Computed values

According to HSE, Sr$_{2}$NiIrO$_{6}$ in P1, #1 has a computed bandgap energy of 1.97 eV.